Relaxed structures from a DFT study of S on O's site near the interface of amorphous HfO2 on monolayer MoS2

They can include metastable forms and reference structures, such as a clean host or a free molecule. Learned potentials proposed many of the starting structures, and made any amorphous part.

A periodic cell (H8Hf46Mo16O95S33, charge +2), relaxed in r2SCAN+rVV10:
198
Lattice="12.6898 0 0 0 10.9897 0 0 0 19.6023" pbc="T T T"
S 7.796 1.432 1.539
S 9.424 4.158 1.548
S 7.805 6.925 1.53
S 11.017 6.903 1.512
S 9.415 9.698 1.525
S 12.626 9.681 1.514
S 1.55 1.425 1.636
S 4.64 1.436 1.61
S 11.01 1.444 1.556
S 3.067 4.173 1.615
S 6.216 4.171 1.57
S 12.611 4.189 1.59
S 1.5 6.921 1.569
S 4.63 6.945 1.604
S 3.094 9.695 1.587
S 6.223 9.695 1.59
Mo 11.021 8.752 3.047
Mo 6.24 0.526 3.144
Mo 9.401 0.525 3.085
Mo 12.588 0.502 3.104
Mo 7.825 3.265 3.098
Mo 11.009 3.272 3.121
Mo 6.242 6.014 3.118
Mo 9.407 6.012 3.07
Mo 12.591 6.017 3.121
Mo 1.497 8.757 3.109
Mo 7.827 8.755 3.087
Mo 3.09 0.506 3.192
Mo 1.485 3.268 3.172
Mo 4.658 3.264 3.165
Mo 3.071 6.012 3.156
Mo 4.659 8.763 3.154
S 7.843 6.934 4.647
S 10.971 6.937 4.613
S 9.437 9.649 4.591
S 12.586 9.647 4.627
S 1.445 1.405 4.696
S 4.674 1.437 4.736
S 7.838 1.446 4.669
S 10.971 1.421 4.652
S 3.08 4.189 4.733
S 6.27 4.191 4.682
S 9.409 4.197 4.654
S 12.571 4.203 4.697
S 1.478 6.937 4.692
S 4.676 6.923 4.701
S 3.063 9.645 4.716
S 6.27 9.669 4.695
H 8.961 10.14 6.674
H 11.237 7.484 6.933
H 8.937 3.419 7.106
O 2.461 2.108 7.228
O 11.822 10.711 7.245
O 11.984 2.622 7.337
O 9.068 10.823 7.347
H 6.225 5.449 7.375
O 12.105 7.568 7.351
Hf 10.646 1.238 7.518
O 6.644 6.318 7.508
O 1.532 4.798 7.587
O 3.583 6.639 7.626
O 5.268 3.898 7.769
O 4.248 9.832 7.799
O 8.882 2.849 7.894
O 1.846 9.825 7.934
Hf 3.53 4.738 8.243
Hf 3.044 0.562 8.298
O 5.111 1.118 8.251
Hf 0.968 2.892 8.313
O 10.972 5.056 8.295
Hf 12.601 9.345 8.368
Hf 0.061 5.875 8.528
O 7.504 8.997 8.457
Hf 6.529 2.617 8.627
Hf 3.192 8.257 8.596
Hf 5.921 10.234 8.816
O 1.244 7.559 9.056
Hf 7.14 7.062 9.208
O 7.433 0.695 9.252
O 0.97 1.144 9.266
O 10.385 0.751 9.424
O 9.055 6.473 9.37
O 10.646 8.876 9.384
Hf 9.038 10.087 9.385
O 7.426 4.421 9.532
Hf 9.56 4.451 9.53
O 5.235 8.105 9.543
O 2.914 3.211 9.581
O 0.52 4.289 9.863
O 3.641 5.555 10.149
O 3.089 0.211 10.308
O 0.379 9.748 10.328
O 12.16 6.576 10.434
O 5.889 2.564 10.504
O 11.04 3.218 10.52
O 3.002 8.331 10.743
O 8.381 8.558 10.831
O 5.708 10.579 10.76
Hf 10.159 7.384 10.884
O 8.462 2.666 11.039
Hf 1.1 0.557 11.15
O 6.443 6.234 11.059
Hf 0.827 7.996 11.149
Hf 4.569 6.989 11.239
Hf 10.218 1.613 11.281
O 10.197 5.369 11.318
O 8.804 10.952 11.317
Hf 7.022 1.071 11.4
Hf 2.907 3.988 11.43
Hf 6.802 4.184 11.516
Hf 12.141 4.694 11.562
Hf 3.957 10.182 11.814
O 1.454 5.391 11.981
O 1.736 2.306 12.102
O 11.59 8.319 12.078
O 11.96 0.783 12.153
O 4.835 4.216 12.278
O 5.156 8.599 12.494
O 1.977 10.24 12.465
Hf 8.171 9.303 12.734
O 8.173 4.67 13.013
O 9.221 7.403 12.965
O 1.468 7.879 13.043
O 4.422 0.593 13.065
O 6.767 2.438 13.068
O 3.698 6.507 13.068
O 7.039 10.882 13.167
O 9.762 1.755 13.307
O 12.244 3.556 13.314
O 12.112 6.144 13.549
O 9.87 9.829 13.511
O 2.721 4.024 13.723
Hf 1.738 6.078 13.948
Hf 11.131 0.367 14.047
Hf 10.997 8.011 13.989
Hf 1.25 2.602 14.131
O 6.009 5.951 14.127
Hf 8.418 2.995 14.242
Hf 4.923 7.693 14.3
Hf 1.54 9.483 14.343
Hf 5.798 0.885 14.427
Hf 4.598 4.479 14.4
Hf 8.032 6.286 14.367
O 7.137 8.308 14.403
O 12.215 9.66 14.466
O 1.668 0.572 14.66
O 3.448 9.014 14.873
Hf 11.52 4.787 14.968
O 4.658 2.504 15.13
O 10.068 6.241 15.104
O 12.317 1.718 15.327
O 0.847 4.557 15.298
O 3.407 5.954 15.405
O 0.95 7.475 15.399
O 10.153 3.338 15.51
O 7.836 4.53 15.473
O 7.446 1.747 15.552
O 10.054 0.41 15.734
O 5.621 10.3 15.676
O 10.059 8.608 15.879
O 2.024 2.612 16.222
O 5.203 7.726 16.338
O 5.295 4.57 16.5
O 7.876 6.875 16.465
Hf 7.019 8.776 16.545
O 1.593 9.725 16.586
Hf 1.147 0.718 16.681
Hf 3.912 9.621 16.823
Hf 10.796 1.95 16.868
O 11.807 5.55 16.894
Hf 4.089 2.489 17.067
Hf 10.247 6.906 17.124
O 8.04 10.373 17.113
O 3.247 0.559 17.24
Hf 1.181 4.236 17.316
Hf 7.212 4.986 17.308
Hf 0.968 7.86 17.291
Hf 10.193 10.055 17.321
O 11.965 0.183 17.415
Hf 3.902 6.112 17.378
Hf 7.545 1.4 17.516
O 1.728 6.067 17.829
O 3.088 8.041 17.789
O 11.74 8.239 17.788
O 5.634 1.629 17.937
O 12.236 3.056 17.856
O 3.217 4.146 17.893
O 7.894 3.29 17.976
O 5.63 9.32 18.124
O 9.568 1.077 18.164
O 9.103 5.598 18.275
O 9.132 8.39 18.276
O 5.722 6.027 18.498
H 9.464 4.864 18.79
H 5.862 9.992 18.778
S 0.69 2.238 18.95
H 5.902 6.677 19.189
H 8.989 8.241 19.217

A periodic cell (H8Hf46Mo16O95S33, charge +3, net moment 1 μB), relaxed in r2SCAN+rVV10:
198
Lattice="12.6898 0 0 0 10.9897 0 0 0 19.6023" pbc="T T T"
S 7.866 1.324 1.543
S 11.07 1.325 1.51
S 0.006 4.078 1.509
S 9.488 4.061 1.515
S 7.873 6.835 1.54
S 11.084 6.813 1.485
S 0.006 9.553 1.492
S 9.476 9.596 1.546
S 1.625 1.304 1.567
S 4.745 1.318 1.623
S 3.181 4.085 1.591
S 6.295 4.081 1.572
S 1.598 6.825 1.552
S 4.724 6.849 1.63
S 3.197 9.572 1.604
S 6.305 9.579 1.614
Mo 9.489 5.911 3.047
Mo 11.095 8.648 3.036
Mo 9.482 0.427 3.077
Mo 12.647 0.383 3.053
Mo 1.572 3.179 3.101
Mo 7.905 3.164 3.084
Mo 11.094 3.166 3.059
Mo 6.326 5.911 3.135
Mo 12.669 5.906 3.064
Mo 1.574 8.653 3.103
Mo 7.911 8.653 3.112
Mo 3.176 0.394 3.171
Mo 6.325 0.418 3.162
Mo 4.739 3.155 3.162
Mo 3.153 5.908 3.151
Mo 4.74 8.653 3.187
S 1.518 1.32 4.613
S 11.066 1.336 4.608
S 9.512 4.089 4.615
S 12.655 4.09 4.626
S 11.067 6.819 4.582
S 9.533 9.558 4.605
S 12.657 9.557 4.609
S 4.745 1.33 4.734
S 7.931 1.355 4.664
S 3.139 4.071 4.703
S 6.355 4.075 4.681
S 1.536 6.821 4.663
S 4.75 6.804 4.717
S 7.943 6.819 4.654
S 3.128 9.547 4.717
S 6.356 9.566 4.719
H 8.967 10.146 6.69
H 11.114 7.51 7.038
H 8.912 3.451 7.114
O 2.383 2.111 7.174
O 11.775 10.728 7.21
O 11.938 2.65 7.293
O 12.027 7.598 7.339
O 9.031 10.86 7.335
H 6.196 5.492 7.384
Hf 10.611 1.26 7.542
O 6.623 6.362 7.494
O 1.495 4.835 7.562
O 3.537 6.689 7.602
O 5.227 3.947 7.759
O 4.206 9.882 7.792
O 8.844 2.874 7.895
O 1.801 9.868 7.914
O 5.067 1.168 8.249
Hf 3.491 4.789 8.242
Hf 2.998 0.604 8.296
Hf 0.918 2.928 8.286
O 10.928 5.088 8.281
Hf 12.554 9.375 8.36
Hf 0.017 5.908 8.524
O 7.465 9.039 8.457
Hf 6.485 2.662 8.64
Hf 3.144 8.305 8.584
Hf 5.881 10.28 8.817
O 1.192 7.603 9.03
O 7.396 0.74 9.25
Hf 7.107 7.1 9.209
O 0.916 1.191 9.255
O 10.365 0.777 9.436
O 9.02 6.512 9.366
O 10.604 8.91 9.372
Hf 8.998 10.121 9.393
O 2.869 3.242 9.547
O 7.385 4.466 9.537
Hf 9.518 4.485 9.53
O 5.194 8.142 9.527
O 0.475 4.325 9.841
O 3.6 5.587 10.141
O 3.037 0.252 10.301
O 0.332 9.788 10.315
O 12.118 6.613 10.428
O 5.852 2.611 10.517
O 11.001 3.248 10.509
O 2.953 8.372 10.723
O 8.346 8.595 10.825
O 5.668 10.623 10.757
Hf 10.123 7.415 10.891
O 8.425 2.711 11.04
Hf 1.035 0.597 11.145
O 6.401 6.274 11.063
Hf 0.779 8.038 11.142
Hf 4.525 7.039 11.219
O 8.771 0.003 11.318
Hf 10.184 1.653 11.3
O 10.153 5.399 11.315
Hf 6.987 1.115 11.407
Hf 2.87 4.017 11.419
Hf 6.777 4.227 11.537
Hf 12.1 4.724 11.557
Hf 3.91 10.238 11.814
O 1.412 5.42 11.965
O 1.685 2.351 12.081
O 11.544 8.368 12.074
O 11.912 0.824 12.174
O 4.801 4.246 12.281
O 5.1 8.638 12.477
O 1.932 10.296 12.458
Hf 8.136 9.347 12.726
O 4.391 0.667 13.041
O 9.188 7.443 12.97
O 1.429 7.927 13.027
O 6.752 2.485 13.088
O 8.143 4.717 13.057
O 3.66 6.529 13.053
O 6.997 10.922 13.162
O 9.706 1.806 13.321
O 12.183 3.583 13.303
O 12.062 6.181 13.537
O 9.812 9.872 13.547
O 2.677 4.057 13.703
Hf 1.684 6.123 13.93
Hf 10.967 8.059 13.996
Hf 11.058 0.425 14.096
Hf 1.211 2.634 14.114
O 5.973 5.976 14.164
Hf 8.4 3.044 14.303
Hf 4.872 7.714 14.272
Hf 1.492 9.547 14.338
Hf 5.758 0.966 14.409
Hf 4.545 4.513 14.391
Hf 8.004 6.34 14.391
O 7.094 8.342 14.366
O 12.173 9.718 14.454
O 1.643 0.628 14.662
O 3.413 9.053 14.828
Hf 11.454 4.813 14.959
O 4.641 2.57 15.135
O 10.028 6.291 15.125
O 12.3 1.744 15.327
O 0.788 4.592 15.258
O 3.35 5.98 15.404
O 0.906 7.524 15.377
O 7.808 4.606 15.531
O 7.425 1.775 15.577
O 10.131 3.353 15.565
O 5.605 10.356 15.635
O 10.048 0.47 15.811
O 10.063 8.654 15.908
O 2.028 2.675 16.229
O 5.157 7.789 16.31
O 7.849 7.016 16.542
Hf 6.93 8.894 16.45
O 5.215 4.583 16.565
O 1.586 9.795 16.566
Hf 1.109 0.82 16.693
Hf 3.861 9.636 16.773
O 11.751 5.514 16.905
Hf 10.9 2.025 16.985
O 3.291 0.613 17.076
Hf 4.097 2.576 17.099
Hf 10.242 6.949 17.159
Hf 1.083 4.265 17.253
Hf 7.148 5.07 17.343
Hf 0.969 7.923 17.27
O 8.034 10.33 17.299
Hf 3.808 6.117 17.387
Hf 10.206 10.085 17.353
O 11.973 0.203 17.476
Hf 7.563 1.462 17.541
O 12.507 2.874 17.842
O 1.654 6.115 17.83
O 3.066 8.076 17.794
O 11.767 8.257 17.764
O 5.628 1.633 17.945
O 3.114 4.179 17.956
O 7.741 3.367 18.061
O 5.572 9.398 18.1
O 9.559 1.21 18.214
O 9.056 5.628 18.271
O 5.644 6.145 18.505
O 9.462 8.42 18.536
H 5.801 10.185 18.611
H 9.407 4.875 18.764
H 8.567 8.375 18.885
H 5.816 6.962 18.99
S 2.267 1.03 19.218

A periodic cell (H8Hf46Mo16O95S33, charge +4), relaxed in r2SCAN+rVV10:
198
Lattice="12.6898 0 0 0 10.9897 0 0 0 19.6023" pbc="T T T"
S 10.987 6.822 1.531
S 12.598 9.582 1.547
S 1.485 1.337 1.613
S 4.626 1.337 1.647
S 7.771 1.342 1.565
S 10.986 1.344 1.565
S 3.056 4.079 1.639
S 6.193 4.09 1.592
S 9.392 4.077 1.555
S 12.594 4.078 1.572
S 1.487 6.826 1.594
S 4.612 6.847 1.64
S 7.778 6.841 1.56
S 3.069 9.589 1.63
S 6.197 9.592 1.628
S 9.388 9.602 1.564
Mo 9.378 0.438 3.1
Mo 12.56 0.41 3.124
Mo 7.801 3.179 3.11
Mo 10.984 3.183 3.112
Mo 6.222 5.923 3.147
Mo 9.383 5.925 3.084
Mo 12.563 5.915 3.114
Mo 1.469 8.656 3.142
Mo 7.801 8.665 3.123
Mo 10.996 8.661 3.076
Mo 3.047 0.421 3.194
Mo 6.216 0.43 3.174
Mo 1.462 3.165 3.174
Mo 4.638 3.167 3.187
Mo 3.049 5.914 3.184
Mo 4.63 8.663 3.193
S 10.949 1.345 4.649
S 10.958 6.834 4.623
S 9.417 9.57 4.618
S 12.555 9.563 4.647
S 1.426 1.325 4.694
S 4.64 1.338 4.745
S 7.821 1.362 4.679
S 3.05 4.08 4.736
S 6.253 4.094 4.696
S 9.394 4.107 4.653
S 12.543 4.102 4.678
S 1.441 6.826 4.698
S 4.654 6.821 4.724
S 7.828 6.839 4.67
S 3.033 9.561 4.729
S 6.248 9.578 4.723
H 9 10.142 6.707
O 2.405 2.091 7.15
H 8.956 3.446 7.116
H 11.115 7.499 7.1
O 11.806 10.717 7.212
O 11.984 2.634 7.269
O 12.046 7.588 7.341
O 9.062 10.866 7.34
H 6.233 5.483 7.388
O 1.521 4.824 7.544
O 6.644 6.362 7.484
Hf 10.647 1.254 7.554
O 3.558 6.694 7.56
O 5.261 3.941 7.733
O 4.237 9.869 7.785
O 8.886 2.865 7.893
O 1.833 9.853 7.91
O 5.099 1.157 8.226
Hf 3.526 4.794 8.209
Hf 3.029 0.587 8.284
Hf 0.952 2.921 8.285
O 10.971 5.072 8.28
Hf 12.585 9.363 8.372
Hf 0.054 5.903 8.52
O 7.496 9.035 8.455
Hf 6.516 2.652 8.629
Hf 3.179 8.29 8.585
Hf 5.912 10.274 8.813
O 1.228 7.592 9.027
O 7.426 0.736 9.243
O 0.944 1.18 9.244
Hf 7.136 7.096 9.206
O 10.406 0.763 9.443
O 9.053 6.511 9.361
O 10.634 8.907 9.373
Hf 9.027 10.116 9.4
O 2.911 3.235 9.502
O 7.408 4.469 9.516
Hf 9.545 4.484 9.527
O 5.217 8.133 9.527
O 0.548 4.323 9.855
O 3.612 5.604 10.098
O 3.067 0.24 10.285
O 0.375 9.767 10.32
O 12.139 6.609 10.414
O 5.878 2.607 10.498
O 11.044 3.253 10.486
O 2.984 8.358 10.738
O 8.376 8.594 10.832
O 5.698 10.63 10.751
Hf 10.151 7.413 10.897
O 8.456 2.719 11.016
Hf 1.066 0.583 11.136
O 6.432 6.273 11.054
Hf 4.55 7.014 11.228
Hf 0.816 8.008 11.151
O 8.802 0.005 11.319
Hf 10.214 1.665 11.285
O 10.18 5.394 11.314
Hf 7.017 1.115 11.402
Hf 2.856 4.034 11.37
Hf 6.796 4.225 11.512
Hf 12.128 4.732 11.553
Hf 3.942 10.221 11.794
O 1.443 5.481 11.946
O 1.715 2.353 12.053
O 11.584 8.363 12.072
O 11.942 0.826 12.16
O 4.801 4.286 12.229
O 5.156 8.636 12.457
O 1.973 10.308 12.463
Hf 8.173 9.351 12.736
O 8.161 4.714 13.033
O 9.238 7.446 12.975
O 1.449 7.942 13.048
O 4.408 0.624 13.057
O 6.755 2.489 13.059
O 3.701 6.551 13.083
O 7.033 10.931 13.167
O 9.727 1.808 13.298
O 12.219 3.572 13.277
O 12.095 6.164 13.513
O 9.851 9.869 13.564
O 2.688 4.078 13.651
Hf 1.707 6.138 13.936
Hf 11.035 8.059 13.998
Hf 11.087 0.434 14.066
Hf 1.258 2.639 14.091
O 6.002 5.976 14.163
Hf 8.404 3.042 14.27
Hf 4.557 4.519 14.34
Hf 4.957 7.741 14.26
Hf 1.531 9.57 14.342
Hf 5.771 0.942 14.418
Hf 8.043 6.333 14.375
O 7.143 8.345 14.379
O 12.219 9.747 14.439
O 1.685 0.645 14.667
O 3.426 8.981 14.841
Hf 11.477 4.787 14.932
O 4.663 2.588 15.096
O 10.088 6.3 15.125
O 0.812 4.578 15.238
O 12.32 1.767 15.305
O 3.349 5.923 15.426
O 0.847 7.529 15.394
O 10.138 3.342 15.532
O 7.833 4.593 15.512
O 7.412 1.813 15.562
O 5.622 10.31 15.631
O 10.063 0.524 15.784
O 10.169 8.664 15.938
O 2.099 2.683 16.207
O 5.194 7.783 16.318
O 7.863 6.963 16.466
Hf 7.012 8.867 16.509
O 5.237 4.558 16.596
O 1.652 9.813 16.578
Hf 1.073 0.851 16.675
Hf 3.921 9.526 16.766
O 11.735 5.352 16.918
Hf 10.915 2.056 16.959
O 3.462 0.595 17.052
Hf 4.164 2.702 17.097
Hf 1.093 4.248 17.23
Hf 10.29 6.922 17.154
O 8.021 10.46 17.154
Hf 7.185 5.099 17.322
Hf 0.985 7.941 17.287
Hf 10.143 10.158 17.319
O 11.961 0.159 17.434
Hf 3.812 6.103 17.396
Hf 7.577 1.53 17.522
O 12.633 2.724 17.809
O 1.637 6.115 17.786
O 3.098 8.04 17.836
O 11.807 8.067 17.914
O 5.667 1.734 17.966
O 7.85 3.421 18.049
O 3.112 4.217 17.998
O 5.643 9.363 18.119
O 9.587 1.219 18.203
O 9.071 5.692 18.324
O 9.181 8.444 18.277
O 5.67 6.154 18.504
S 2.743 0.886 18.631
H 5.864 10.146 18.639
H 9.4 4.891 18.751
H 5.848 6.99 18.955
H 8.978 8.281 19.202

A periodic cell (H8Hf46Mo16O95S33, charge +4), relaxed in r2SCAN+rVV10:
198
Lattice="12.6898 0 0 0 10.9897 0 0 0 19.6023" pbc="T T T"
S 7.892 1.206 1.54
S 9.532 3.95 1.545
S 11.125 6.693 1.53
S 0.037 9.451 1.543
S 9.517 9.458 1.545
S 1.643 1.18 1.646
S 4.739 1.21 1.616
S 11.104 1.216 1.575
S 3.175 3.947 1.63
S 0.057 3.984 1.635
S 6.322 3.957 1.575
S 1.608 6.706 1.593
S 4.727 6.723 1.626
S 7.908 6.711 1.55
S 3.193 9.466 1.613
S 6.318 9.451 1.614
Mo 6.338 0.301 3.148
Mo 9.495 0.3 3.094
Mo 12.688 0.278 3.126
Mo 7.932 3.044 3.095
Mo 11.115 3.058 3.12
Mo 0.013 5.808 3.144
Mo 6.348 5.792 3.134
Mo 9.513 5.794 3.083
Mo 1.598 8.535 3.14
Mo 7.93 8.529 3.115
Mo 11.12 8.531 3.078
Mo 3.187 0.279 3.203
Mo 1.601 3.03 3.192
Mo 4.766 3.041 3.173
Mo 3.172 5.787 3.176
Mo 4.756 8.535 3.182
S 11.074 6.711 4.64
S 9.534 9.437 4.623
S 1.547 1.172 4.716
S 4.777 1.213 4.742
S 7.934 1.231 4.667
S 11.064 1.216 4.654
S 6.383 3.961 4.689
S 9.515 3.974 4.654
S 12.681 3.978 4.705
S 1.582 6.717 4.72
S 4.78 6.692 4.72
S 7.95 6.705 4.668
S 3.163 9.425 4.742
S 12.683 9.434 4.661
S 6.369 9.451 4.714
S 3.188 3.962 4.75
H 8.944 10.122 6.673
H 11.249 7.543 6.924
H 8.941 3.424 7.091
O 2.386 2.088 7.214
O 11.964 2.632 7.334
H 6.2 5.474 7.334
O 11.837 10.721 7.278
O 9.072 10.814 7.333
O 12.099 7.606 7.38
Hf 10.639 1.237 7.495
O 6.578 6.358 7.49
O 3.528 6.723 7.538
O 1.498 4.825 7.575
O 5.239 3.95 7.719
O 4.207 9.855 7.817
O 8.871 2.866 7.888
O 1.824 9.841 7.996
O 5.071 1.148 8.237
Hf 3.511 4.832 8.163
Hf 3.005 0.579 8.313
Hf 0.95 2.917 8.296
O 11.001 5.027 8.336
O 7.468 9.036 8.444
Hf 12.586 9.377 8.436
Hf 0.046 5.919 8.51
Hf 6.48 2.653 8.57
Hf 3.172 8.272 8.633
Hf 5.881 10.268 8.807
O 1.227 7.572 9.101
O 7.406 0.729 9.234
Hf 7.105 7.11 9.169
O 0.942 1.198 9.299
O 9.021 6.475 9.327
O 10.352 0.788 9.416
O 10.61 8.909 9.401
Hf 9.003 10.122 9.373
O 2.942 3.289 9.51
O 7.4 4.428 9.495
Hf 9.524 4.452 9.523
O 5.195 8.136 9.556
O 0.644 4.342 9.964
O 3.528 5.721 10.054
O 3.044 0.251 10.336
O 12.068 6.596 10.389
O 0.387 9.761 10.414
O 5.868 2.604 10.459
O 11.067 3.248 10.536
O 5.651 10.63 10.749
Hf 10.08 7.411 10.85
O 2.97 8.391 10.822
O 8.328 8.593 10.826
O 6.438 6.279 11.008
O 8.473 2.721 11.06
Hf 1.089 0.614 11.179
Hf 0.786 7.95 11.172
Hf 6.99 1.106 11.346
Hf 10.196 1.636 11.264
Hf 2.703 4.16 11.271
O 10.135 5.388 11.326
Hf 4.564 7.003 11.265
O 8.777 10.979 11.313
Hf 6.738 4.233 11.452
Hf 12.078 4.77 11.541
Hf 3.916 10.204 11.821
O 1.34 5.683 11.96
O 11.918 0.773 12.147
O 1.639 2.454 12.089
O 4.742 4.424 12.136
O 11.495 8.297 12.074
O 5.167 8.645 12.513
O 1.99 10.464 12.621
Hf 8.094 9.348 12.731
O 6.694 2.483 12.989
O 8.084 4.721 12.991
O 9.111 7.436 12.985
O 4.334 0.633 13.089
O 3.631 6.657 13.083
O 1.387 8.084 13.087
O 6.964 10.926 13.117
O 9.749 1.696 13.329
O 12.178 3.614 13.34
O 2.643 4.234 13.607
O 12.06 6.211 13.64
O 9.778 9.9 13.583
Hf 11.137 0.296 13.973
Hf 1.701 6.288 13.963
Hf 10.902 7.949 13.965
Hf 1.21 2.877 14.096
Hf 8.375 3.004 14.124
O 5.936 6.086 14.065
Hf 4.523 4.643 14.26
Hf 4.851 7.825 14.349
Hf 5.746 0.992 14.359
Hf 7.939 6.287 14.372
Hf 1.451 9.628 14.4
O 12.12 9.558 14.449
O 7.088 8.371 14.471
O 0.915 0.835 14.67
O 3.416 9.226 14.926
O 4.699 2.687 15.007
Hf 11.486 4.751 15.007
O 9.963 6.136 15.107
O 0.887 4.846 15.27
O 10.052 3.324 15.387
O 7.636 4.448 15.428
O 3.403 6.187 15.382
O 7.51 1.699 15.458
O 1.012 7.687 15.472
O 5.594 10.533 15.742
O 9.881 8.502 15.817
O 10.909 0.54 16
O 2.21 2.823 16.053
O 12.46 2.796 16.102
O 5.13 4.718 16.396
O 5.198 7.916 16.415
O 7.799 6.754 16.461
Hf 7.104 8.709 16.555
O 1.529 10.027 16.615
O 8.214 10.391 16.609
Hf 1.297 1.074 16.663
O 11.646 5.504 16.945
Hf 3.98 9.823 16.851
Hf 4.18 2.855 16.973
Hf 10.579 2.319 17.068
Hf 10.049 6.84 17.087
O 3.357 0.84 17.21
Hf 0.975 4.332 17.23
Hf 10.154 10.005 17.205
Hf 7.14 4.591 17.307
Hf 0.954 8.083 17.341
Hf 7.61 1.255 17.386
Hf 3.824 6.23 17.369
O 8.607 3.01 17.591
O 1.563 6.207 17.728
O 11.604 8.418 17.694
O 6.056 2.592 17.752
O 3.067 8.215 17.795
O 3.061 4.299 17.88
O 9.586 0.792 18.13
O 5.854 9.863 18.079
O 12.553 0.939 18.184
O 8.86 8.438 18.159
O 8.907 5.501 18.269
O 5.712 5.862 18.421
O 11.887 3.356 18.478
H 9.359 4.893 18.877
S 0.289 2.276 19
H 5.848 9.604 19.017
H 8.728 8.352 19.115
H 5.904 6.229 19.294
